Simulation summary

OsTlBr6 (space group R-3m), +0.75% uniaxial strain along [11-20] | GGA-PBEsol | largest atomic spin magnetic moment 1.608 μ_B | strain energy -0.001 meV per atom | longitudinal stress in uniaxial tension (+) or compression (−) 0.022 GPa
CoPd5 (space group Cmmm), magnetic ordering: UUD | GGA-PBEsol | largest atomic spin magnetic moment 2.108 μ_B | density of states N(E) averaged over approximately E_F ± 0.4 eV 1.526 states/eV per atom | near-E_F spin polarization -14.74 %
SrCoGaO6 (space group P-31c) | r²SCAN | largest atomic spin magnetic moment 1.392 μ_B | relative energy E_rel (reference: P312 ordering) 0.302 meV per atom
Cs2UI6 (space group Fm-3m) | LDA+U | largest atomic spin magnetic moment 2.159 μ_B
CuSiF6 (space group P-1), on the lattice of CuGeF6 | r²SCAN | largest atomic spin magnetic moment 0.825 μ_B
FeSbO4 (iron antimonate) (space group I41md), -1.2% equibiaxial strain in (001) | HSE (remark: doubtful: the result may have an error that comes from the set-up or the analysis) | largest atomic spin magnetic moment 4.154 μ_B
WV2S2Se4 (space group P3m1), [11-20]–[1-100] shear strain: +4.5% | HSE06+D3(BJ) | largest atomic spin magnetic moment 1.248 μ_B
MnGe4Te5 (space group I4) | N12 (remark: not the ground state) | largest atomic spin magnetic moment 3.992 μ_B
KCdCrBr6 (space group P312), +1% equibiaxial strain in (0001) | HSE | largest atomic spin magnetic moment 3.061 μ_B | strain energy 0.680 meV per atom | mean in-plane normal stress in the tension-positive convention 0.402 GPa
Ba2CePuO6 (space group Fm-3m) | r²SCAN | largest atomic spin magnetic moment 4.139 μ_B
cubic perovskite TlNiF3 (space group Pm-3m) | MS1 | largest atomic spin magnetic moment 1.741 μ_B
BeMnTe2 (space group I-42d) | PBEsol+SOC (remark: not the ground state) | largest atomic spin magnetic moment 4.276 μ_B | maximum magnitude of the site-projected orbital moment 0.028 μ_B